formula; space group; system; functional; remark; result
wurtzite BeO; P63mc, No. 186; vacancy-vacancy pair (Va_O–Va_O), lowest-energy structure taken separately for each charge; DFT-HSE06; not checked against measurements; "transition level above the valence band top at a hydrostatic volume change of -1.5% (+1/0) 4.037 eV; transition level above the valence band top at a hydrostatic volume change of +1.5% (+1/0) 4.182 eV; transition level above the valence band top at -2% biaxial strain in the (001) plane (+1/0) 3.955 eV; transition level above the valence band top at +2% biaxial strain in the (001) plane (+1/0) 4.164 eV; transition level above the valence band top at -1% strain under uniaxial stress along [100] in the most favourable orientation (+1/0) 4.090 eV; transition level above the valence band top at +1% strain under uniaxial stress along [100] in the most favourable orientation (+1/0) 4.124 eV"
HfZrO4; Pc; Si on Hf's site, an ordered alloy, in its lowest form at each charge; DFT-HSE06; "the supercell may bias an open shell's anisotropy; not checked against measurements"; "transition level above the valence band top at a hydrostatic volume change of -1.5% (+1/0) 1.054 eV; transition level above the valence band top at a hydrostatic volume change of +1.5% (+1/0) 1.035 eV; transition level above the valence band top at -2% biaxial strain in the (001) plane (+1/0) 1.100 eV; transition level above the valence band top at +2% biaxial strain in the (001) plane (+1/0) 0.988 eV; transition level above the valence band top at -1% strain under uniaxial stress along [100] (+1/0) 1.048 eV; transition level above the valence band top at +1% strain under uniaxial stress along [100] (+1/0) 1.034 eV"
β-Si3N4; -; technetium substituting for silicon, lowest-energy structure taken separately for each charge; DFT-HSE06; "the supercell may bias an open shell's anisotropy; not checked against measurements"; "transition level above the valence band top at a hydrostatic volume change of -1.5% (+1/0) 1.702 eV; transition level above the valence band top at a hydrostatic volume change of +1.5% (+1/0) 1.659 eV; transition level above the valence band top at -2% biaxial strain in the (001) plane (+1/0) 1.685 eV; transition level above the valence band top at +2% biaxial strain in the (001) plane (+1/0) 1.662 eV; transition level above the valence band top at -1% strain under uniaxial stress along [100] in the most favourable orientation (+1/0) 1.680 eV; transition level above the valence band top at +1% strain under uniaxial stress along [100] in the most favourable orientation (+1/0) 1.681 eV"
α-Al2O3; R-3c, No. 167; vacant aluminum site, lowest-energy structure taken separately for each charge; DFT-HSE06; "the supercell may bias an open shell's anisotropy; not checked against measurements"; "transition level above the valence band top at a hydrostatic volume change of -1.5% (-1/-2) 1.640 eV; transition level above the valence band top at a hydrostatic volume change of +1.5% (-1/-2) 1.620 eV; transition level above the valence band top at -2% biaxial strain in the (001) plane (-1/-2) 1.573 eV; transition level above the valence band top at +2% biaxial strain in the (001) plane (-1/-2) 1.504 eV; transition level above the valence band top at -1% strain under uniaxial stress along [100] in the most favourable orientation (-1/-2) 1.618 eV; transition level above the valence band top at +1% strain under uniaxial stress along [100] in the most favourable orientation (-1/-2) 1.610 eV"
4H-SiC; -; phosphorus-boron pair (P_Si–B_C), lowest-energy structure taken separately for each charge; DFT-HSE06; not checked against measurements; "transition level above the valence band top at a hydrostatic volume change of -1.5% (+1/0) 0.194 eV; transition level above the valence band top at a hydrostatic volume change of +1.5% (+1/0) 0.188 eV; transition level above the valence band top at -2% biaxial strain in the (001) plane (+1/0) 0.214 eV; transition level above the valence band top at +2% biaxial strain in the (001) plane (+1/0) 0.025 eV; transition level above the valence band top at -1% strain under uniaxial stress along [100] in the most favourable orientation (+1/0) 0.202 eV; transition level above the valence band top at +1% strain under uniaxial stress along [100] in the most favourable orientation (+1/0) 0.185 eV"
Si; -; substitutional palladium, lowest-energy structure taken separately for each charge; DFT-HSE06; the spin is unsure; "transition level above the valence band top at a hydrostatic volume change of -1.5% (0/-1) 0.902 eV; transition level above the valence band top at a hydrostatic volume change of +1.5% (0/-1) 0.901 eV; transition level above the valence band top at +2% biaxial strain in the (001) plane in the most favourable orientation (0/-1) 0.661 eV; transition level above the valence band top at -1% strain under uniaxial stress along [110] in the most favourable orientation (0/-1) 0.841 eV; transition level above the valence band top at +1% strain under uniaxial stress along [110] in the most favourable orientation (0/-1) 0.849 eV"
aluminum arsenide AlAs; -; oxygen-carbon pair (O_As–C_As), lowest-energy structure taken separately for each charge; DFT-HSE06; "the pair may not be bound; not checked against measurements"; "transition level above the valence band top at a hydrostatic volume change of -1.5% (0/-2) 1.797 eV; transition level above the valence band top at a hydrostatic volume change of +1.5% (0/-2) 1.828 eV; transition level above the valence band top at -2% biaxial strain in the (001) plane in the most favourable orientation (0/-2) 1.612 eV; transition level above the valence band top at +2% biaxial strain in the (001) plane in the most favourable orientation (0/-2) 1.692 eV; transition level above the valence band top at -1% strain under uniaxial stress along [110] in the most favourable orientation (0/-2) 1.742 eV; transition level above the valence band top at +1% strain under uniaxial stress along [110] in the most favourable orientation (0/-2) 1.790 eV"
α-quartz SiO2; P3221, No. 154; hydrogen-nitrogen pair (H_i–N_O), lowest-energy structure taken separately for each charge; DFT-HSE06; "the supercell may bias an open shell's anisotropy; not checked against measurements"; "transition level above the valence band top at a hydrostatic volume change of -1.5% (+1/0) 1.195 eV; transition level above the valence band top at a hydrostatic volume change of +1.5% (+1/0) 1.171 eV; transition level above the valence band top at -2% biaxial strain in the (001) plane (+1/0) 1.243 eV; transition level above the valence band top at +2% biaxial strain in the (001) plane (+1/0) 1.107 eV; transition level above the valence band top at -1% strain under uniaxial stress along [100] in the most favourable orientation (+1/0) 1.203 eV; transition level above the valence band top at +1% strain under uniaxial stress along [100] in the most favourable orientation (+1/0) 1.157 eV"
β-Ga2O3; C2/m; Zn on Ga's site, in its lowest form at each charge; DFT-HSE06; "the supercell may bias an open shell's anisotropy; not checked against measurements"; "transition level above the valence band top at a hydrostatic volume change of -1.5% (+1/0) 0.652 eV; transition level above the valence band top at a hydrostatic volume change of +1.5% (+1/0) 0.731 eV; transition level above the valence band top at -2% biaxial strain in the (001) plane (+1/0) 0.505 eV; transition level above the valence band top at -1% strain under uniaxial stress along [100] (+1/0) 0.605 eV; transition level above the valence band top at +1% strain under uniaxial stress along [100] (+1/0) 0.781 eV"
monoclinic HfO2; P21/c, No. 14; vacancy-fluorine pair (Va_O–F_O), lowest-energy structure taken separately for each charge; DFT-HSE06; "the supercell may bias an open shell's anisotropy; not checked against measurements"; "transition level above the valence band top at a hydrostatic volume change of -1.5% (0/-1) 5.412 eV; transition level above the valence band top at a hydrostatic volume change of +1.5% (0/-1) 5.362 eV; transition level above the valence band top at -2% biaxial strain in the (001) plane (0/-1) 5.571 eV; transition level above the valence band top at +2% biaxial strain in the (001) plane (0/-1) 5.252 eV; transition level above the valence band top at -1% strain under uniaxial stress along [100] (0/-1) 5.425 eV; transition level above the valence band top at +1% strain under uniaxial stress along [100] (0/-1) 5.331 eV"
m-ZrO2; -; fluorine-germanium pair (F_i–Ge_Zr), lowest-energy structure taken separately for each charge; DFT-HSE06; not checked against measurements; "transition level above the valence band top at a hydrostatic volume change of -1.5% (-1/-3) 4.095 eV; transition level above the valence band top at a hydrostatic volume change of +1.5% (-1/-3) 3.800 eV; transition level above the valence band top at -2% biaxial strain in the (001) plane (-1/-3) 4.297 eV; transition level above the valence band top at +2% biaxial strain in the (001) plane (-1/-3) 3.619 eV; transition level above the valence band top at -1% strain under uniaxial stress along [100] (-1/-3) 4.052 eV"
Si2N2O; Cmc21; F on O's site next to O on N's site, in its lowest form at each charge; DFT-HSE06; not checked against measurements; "transition level above the valence band top at a hydrostatic volume change of -1.5% (0/-2) 5.386 eV; transition level above the valence band top at a hydrostatic volume change of +1.5% (0/-2) 5.280 eV; transition level above the valence band top at -2% biaxial strain in the (001) plane (0/-2) 5.405 eV; transition level above the valence band top at +2% biaxial strain in the (001) plane (0/-2) 5.278 eV; transition level above the valence band top at -1% strain under uniaxial stress along [100] (0/-2) 5.448 eV; transition level above the valence band top at +1% strain under uniaxial stress along [100] (0/-2) 5.209 eV"
bixbyite In2O3; -; nitrogen-fluorine pair (N_O–F_O), lowest-energy structure taken separately for each charge; DFT-HSE06; "the supercell may bias an open shell's anisotropy; its two charges lie on unlike sites or axes; not checked against measurements"; "transition level above the valence band top at a hydrostatic volume change of -1.5% (+1/0) 1.347 eV; transition level above the valence band top at a hydrostatic volume change of +1.5% (+1/0) 1.365 eV; transition level above the valence band top at +1% strain under uniaxial stress along [110] in the most favourable orientation (+1/0) 1.383 eV"
rutile GeO2; -; vacancy-arsenic pair (Va_O–As_Ge), lowest-energy structure taken separately for each charge; DFT-HSE06; "the pair may not be bound; its two charges lie on unlike sites or axes; not checked against measurements"; "transition level above the valence band top at a hydrostatic volume change of -1.5% (+3/+1) 1.517 eV; transition level above the valence band top at a hydrostatic volume change of +1.5% (+3/+1) 1.545 eV; transition level above the valence band top at -2% biaxial strain in the (001) plane (+3/+1) 1.556 eV; transition level above the valence band top at +2% biaxial strain in the (001) plane (+3/+1) 1.577 eV; transition level above the valence band top at -1% strain under uniaxial stress along [100] (+3/+1) 1.537 eV; transition level above the valence band top at +1% strain under uniaxial stress along [100] (+3/+1) 1.539 eV"
zinc-blende GaAs; F-43m; vacancy of As, in its lowest form at each charge; DFT-HSE06; -; "transition level above the valence band top at a hydrostatic volume change of -1.5% (+1/-1) 0.739 eV; transition level above the valence band top at a hydrostatic volume change of +1.5% (+1/-1) 0.866 eV; transition level above the valence band top at -2% biaxial strain in the (001) plane in the most favourable orientation (+1/-1) 0.488 eV; transition level above the valence band top at +2% biaxial strain in the (001) plane in the most favourable orientation (+1/-1) 0.706 eV; transition level above the valence band top at -1% strain under uniaxial stress along [110] in the most favourable orientation (+1/-1) 0.716 eV; transition level above the valence band top at +1% strain under uniaxial stress along [110] in the most favourable orientation (+1/-1) 0.787 eV"
magnesium oxide MgO; -; nitrogen substituting for oxygen, lowest-energy structure taken separately for each charge; DFT-HSE06; "the supercell may bias an open shell's anisotropy; not checked against measurements"; "transition level above the valence band top at a hydrostatic volume change of -1.5% (+1/0) 1.053 eV; transition level above the valence band top at a hydrostatic volume change of +1.5% (+1/0) 1.094 eV; transition level above the valence band top at -2% biaxial strain in the (001) plane in the most favourable orientation (+1/0) 0.998 eV; transition level above the valence band top at +2% biaxial strain in the (001) plane in the most favourable orientation (+1/0) 1.100 eV; transition level above the valence band top at -1% strain under uniaxial stress along [110] in the most favourable orientation (+1/0) 1.037 eV; transition level above the valence band top at +1% strain under uniaxial stress along [110] in the most favourable orientation (+1/0) 1.035 eV"
hafnon (HfSiO4); -; hydrogen-hydrogen pair (H_i–H_i), lowest-energy structure taken separately for each charge; DFT-HSE06; "the pair may not be bound; not checked against measurements"; "transition level above the valence band top at a hydrostatic volume change of -1.5% (+2/0) 3.842 eV; transition level above the valence band top at a hydrostatic volume change of +1.5% (+2/0) 3.860 eV; transition level above the valence band top at -2% biaxial strain in the (001) plane (+2/0) 3.880 eV; transition level above the valence band top at +2% biaxial strain in the (001) plane (+2/0) 3.806 eV; transition level above the valence band top at -1% strain under uniaxial stress along [100] in the most favourable orientation (+2/0) 3.892 eV; transition level above the valence band top at +1% strain under uniaxial stress along [100] in the most favourable orientation (+2/0) 3.877 eV"
aluminum nitride AlN; -; nitrogen interstitial, lowest-energy structure taken separately for each charge; DFT-HSE06; not checked against measurements; "transition level above the valence band top at a hydrostatic volume change of -1.5% (0/-1) 2.671 eV; transition level above the valence band top at a hydrostatic volume change of +1.5% (0/-1) 2.704 eV; transition level above the valence band top at -2% biaxial strain in the (001) plane (0/-1) 2.979 eV; transition level above the valence band top at +2% biaxial strain in the (001) plane (0/-1) 2.546 eV; transition level above the valence band top at -1% strain under uniaxial stress along [100] in the most favourable orientation (0/-1) 2.702 eV; transition level above the valence band top at +1% strain under uniaxial stress along [100] in the most favourable orientation (0/-1) 2.655 eV"
indium gallium zinc oxide InGaZnO4; P2/m, No. 10; nitrogen-gallium pair (N_O–Ga_Zn), cations ordered, energetically most favourable configuration at each charge; DFT-HSE06; "the supercell may bias an open shell's anisotropy; its two charges lie on unlike sites or axes; not checked against measurements"; "transition level above the valence band top at a hydrostatic volume change of -1.5% (+1/0) 1.366 eV; transition level above the valence band top at a hydrostatic volume change of +1.5% (+1/0) 1.486 eV; transition level above the valence band top at -2% biaxial strain in the (001) plane (+1/0) 1.564 eV; transition level above the valence band top at +2% biaxial strain in the (001) plane (+1/0) 1.318 eV; transition level above the valence band top at -1% strain under uniaxial stress along [100] (+1/0) 1.443 eV; transition level above the valence band top at +1% strain under uniaxial stress along [100] (+1/0) 1.408 eV"
gallium nitride GaN; -; gallium antisite on the nitrogen site, lowest-energy structure taken separately for each charge; DFT-HSE06; not checked against measurements; "transition level above the valence band top at a hydrostatic volume change of -1.5% (+1/0) 2.165 eV; transition level above the valence band top at a hydrostatic volume change of +1.5% (+1/0) 2.143 eV; transition level above the valence band top at -2% biaxial strain in the (001) plane (+1/0) 1.902 eV; transition level above the valence band top at +2% biaxial strain in the (001) plane (+1/0) 2.212 eV; transition level above the valence band top at -1% strain under uniaxial stress along [100] in the most favourable orientation (+1/0) 2.076 eV; transition level above the valence band top at +1% strain under uniaxial stress along [100] in the most favourable orientation (+1/0) 2.153 eV"
CuAu-I ordered InGaAs2; P-4m2; Si on In's site next to a vacancy of Ga, an ordered alloy, in its lowest form at each charge; DFT-HSE06; not checked against measurements; "transition level above the valence band top at a hydrostatic volume change of -1.5% (-1/-2) 0.368 eV; transition level above the valence band top at a hydrostatic volume change of +1.5% (-1/-2) 0.391 eV; transition level above the valence band top at -2% biaxial strain in the (001) plane (-1/-2) 0.275 eV; transition level above the valence band top at +2% biaxial strain in the (001) plane (-1/-2) 0.441 eV; transition level above the valence band top at -1% strain under uniaxial stress along [100] of the tetragonal cell in the most favourable orientation (-1/-2) 0.321 eV; transition level above the valence band top at +1% strain under uniaxial stress along [100] of the tetragonal cell in the most favourable orientation (-1/-2) 0.371 eV"
zinc blende Si0.5Ge0.5; -; interstitial carbon atom, ordered phase of the alloy, minimum-energy defect configuration at each q; DFT-HSE06; not checked against measurements; "transition level above the valence band top at a hydrostatic volume change of -1.5% (+1/0) 0.233 eV; transition level above the valence band top at a hydrostatic volume change of +1.5% (+1/0) 0.257 eV; transition level above the valence band top at -2% biaxial strain in the (001) plane in the most favourable orientation (+1/0) 0.085 eV; transition level above the valence band top at +2% biaxial strain in the (001) plane in the most favourable orientation (+1/0) 0.029 eV; transition level above the valence band top at -1% strain under uniaxial stress along [110] in the most favourable orientation (+1/0) 0.165 eV; transition level above the valence band top at +1% strain under uniaxial stress along [110] in the most favourable orientation (+1/0) 0.201 eV"
hexagonal La2O3; P-3m1, No. 164; hydrogen-hydrogen pair (H_i–H_i), lowest-energy structure taken separately for each charge; DFT-HSE06; not checked against measurements; "transition level above the valence band top at a hydrostatic volume change of -1.5% (+2/0) 3.075 eV; transition level above the valence band top at a hydrostatic volume change of +1.5% (+2/0) 3.246 eV; transition level above the valence band top at -2% biaxial strain in the (001) plane (+2/0) 3.089 eV; transition level above the valence band top at +2% biaxial strain in the (001) plane (+2/0) 3.138 eV; transition level above the valence band top at -1% strain under uniaxial stress along [100] in the most favourable orientation (+2/0) 3.127 eV; transition level above the valence band top at +1% strain under uniaxial stress along [100] in the most favourable orientation (+2/0) 3.146 eV"
diamond (C); -; vacancy-vacancy pair (Va_C–Va_C), lowest-energy structure taken separately for each charge; DFT-HSE06; the spin is unsure; "transition level above the valence band top at a hydrostatic volume change of -1.5% (-1/-2) 3.109 eV; transition level above the valence band top at a hydrostatic volume change of +1.5% (-1/-2) 3.097 eV; transition level above the valence band top at +2% biaxial strain in the (001) plane in the most favourable orientation (-1/-2) 2.922 eV; transition level above the valence band top at -1% strain under uniaxial stress along [110] in the most favourable orientation (-1/-2) 3.097 eV; transition level above the valence band top at +1% strain under uniaxial stress along [110] in the most favourable orientation (-1/-2) 3.082 eV"